First-principles data

* the aqueous conversion of [Ce(C2H6O7P2)(H2O)7]²⁺ (tricapped trigonal prismatic, singlet, ligand bound by 2 phosphoryl O, protonated at alcohol O and phosphoryl O ×2) to [Ce(C2H7O7P2)(OH)(H2O)6]²⁺ (tricapped trigonal prismatic, singlet, ligand bound by 2 phosphoryl O, protonated at alcohol O and phosphoryl O ×3), balanced by liquid water; ligand, in any protonation state: 1-hydroxyethane-1,1-diphosphonate: r2SCAN-D4/SMD//B3LYP-D4 with no outer waters (remark: not checked against measurements) change in standard Gibbs free energy at 25 °C 16.4 kJ mol⁻¹
* the aqueous conversion of [Cu(C6H5O7)(H2O)]²⁻ (roughly tetrahedral, singlet, ligand bound by 1 alcohol OH and 2 carboxyl O, protonated at coordinated alcohol O) to [Cu(C6H5O7)(H2O)2]²⁻ (tetrahedral, singlet, ligand bound by 1 alcohol OH and 1 carboxyl O, protonated at coordinated alcohol O), balanced by liquid water; ligand, in any protonation state: citrate: ωB97M-V/SMD//B3LYP-D4 with no outer waters (remark: not checked against measurements) change in standard Gibbs free energy at 25 °C 10.1 kJ mol⁻¹
* the aqueous conversion of [In(SO3)(H2O)5]⁺ (pentagonal bipyramidal, singlet, ligand bound by 2 O) to [In(SO3)(H2O)4]⁺ (octahedral, singlet, ligand bound by 2 O), balanced by liquid water; ligand, in any protonation state: sulfite: PBE0-D3(BJ)/SMD//B3LYP-D4 with no outer waters (remark: not checked against measurements) change in standard Gibbs free energy at 25 °C -3.1 kJ mol⁻¹
* aqueous conversion of [Au(C2O4)(OH)(H2O)] (square planar, singlet, ligand bound by 2 carboxyl O) to [Au(C2HO4)(OH)2(H2O)] (square planar, singlet, ligand bound by 1 carboxyl O, protonated at carboxyl O), balanced by liquid water; ligand, in any protonation state: oxalate: ωB97M-V/SMD//B3LYP-D4 with no outer waters (remark: not checked against measurements) change in standard Gibbs free energy at 25 °C 20.2 kJ mol⁻¹